Calculated properties

| formula | case | functional | remark | O K-edge absorption cross section at the 1st of 3 peaks [Mb] | absolute height of the 2nd of 3 peaks in the oxygen K-edge absorption spectrum [Mb] | σ_abs at the 3rd of 3 O K-edge peaks [Mb] |
|---|---|---|---|---|---|---|
| a-InGaZnO₄ at a low density of 4.75 g/cm³ | O atom (neighbours Ga at 1.84 Å (which has 4 O), Zn at 1.88 Å (3 O), Ga at 1.98 Å (3 O); 3.1 Å from the defect) at an O vacancy (charge 0; the missing O was bonded to 1 Ga and 2 Zn; nearest metals Ga at 1.5 Å, Zn at 1.7 Å, Zn at 2.8 Å, In at 3.1 Å and Ga at 3.6 Å), 1 eV broadening, energy scale calibrated to ZnO's measured peak | LAK with a full core hole on r2SCAN geometries | not checked against measurements; a learned potential made the glass | 1.16 | 0.89 | 0.54 |